Na2RuF6 (sodium ruthenium fluoride) in P-31m, No. 162, magnesium-on-sodium substitution, 1 in 6
functional: GGA-PBEsol
substitution energy: -1.67 eV

ZrCo5 in F-43m, Au substituting for Co (16-fold site), 1 in 20
functional: revTPSS
remark: doubtful: it includes the strain energy of another functional's geometry
substitution energy: -0.47 eV

ε-FeSi, scandium-on-iron substitution, 1 in 32
functional: r²SCAN
remark: doubtful: the cells may be in different spin or electronic states, so their differences needn't come from the stated change
substitution energy: 0.29 eV

merenskyite (PdTe2), sulfur-on-tellurium substitution, 1 in 36
functional: optB88-vdW
remark: doubtful: it includes the strain energy of another functional's geometry
substitution energy: 0.04 eV

SiS2 in P21/c, Pd substituting for Si, 1 in 12
functional: HSE06+D3(BJ)
substitution energy: 3.62 eV

SrPtGa in P-6m2, Hg substituting for Ga, 1 in 8
functional: MACE-MPA-0 (machine-learned potential)
substitution energy: 0.48 eV

rock-salt ScS in Fm-3m, No. 225, bismuth-on-scandium substitution, 1 in 27
functional: r²SCAN
remark: doubtful
substitution energy: 5.14 eV

macedonite (PbTiO3), carbon-on-oxygen substitution (1-fold site), 1 in 18
functional: HSE
substitution energy: 8.02 eV